DFT results

Q: What does PBEsol on rescaled r²SCAN geometries give for the V_Co–Br complex in cobalt monosilicide (P2_13) (Br next to 7 Si and 6 Co) (remark: not checked against measurements; the small cell strains the interstitial, raising its energy)?
A: The E_b of interstitial Br to the vacancy (no ZPE, E_b > 0 for attraction) is 4.31 eV and the E_b(Br–vacancy) for interstitial Br (positive = bound, incl. r²SCAN ZPE) is 4.32 eV.